At the r2SCAN level, Sr2MnRhO6 (P21/c) shows a net magnetic moment of 0.40 μB per atom.